Computed values

Task: estimate the r²SCAN+D3(BJ) result for O substituting for Se in skippenite (Bi2Se2Te) (space group R-3m) (1 in 14).
Answer: substitutional energy -0.5 eV

Q: What does mBEEF give for neutral Pd_Al (10-fold site) in SrPd₄Al₈ (space group C2/m) (26 atoms per supercell)?
A: The N(E) within ~0.4 eV of EF is 0.332 states/eV per atom.

Q: What does HSE06 give for neutral V_As in Nb₄AlC₂As (space group P-6m2) (32 atoms per supercell)?
A: The N(E) within ~0.4 eV of EF is 0.324 states/eV per atom.

Task: estimate the HSE06 result for the Mn₂Fe₅Co(100) surface (space group I4mm) (slab thickness = 3.9 Å) (remark: doubtful).
Answer: work function φ 4.6 eV

Task: estimate the HSE06 result for the TlCoBiCl₆(11-20) surface (space group P312) (slab thickness = 10.0 Å).
Answer: highest spin magnetic moment among all atomic sites 2.720 μ_B

Q: What does PBEsol give for Nb3VN5 (space group Cm)?
A: The average volume per atom is 11 Å³ per atom.

Q: What does vdW-DF-C09 give for neutral V_Mg (site 1 of 3) in Mg₅Ni₃O₈ (space group R-3m) (32-atom cell, chemical potentials of the pure elements) (remark: doubtful: it includes the strain energy of another functional's geometry)?
A: The formation energy E_f is 6.2 eV.

Q: What does DD-RSH-CAM give for Si_Zn in wurtzite zinc monosulfide (substitution level 1/18)?
A: The calculated largest energy gap near the Fermi level is 2.308 eV and the calculated energy of the lowest unoccupied state relative to the highest occupied state is 2.308 eV.
Experiment gives undoped ZnS (2H, P63mc) a band gap of 3.91 eV (2 K, gap at Gamma).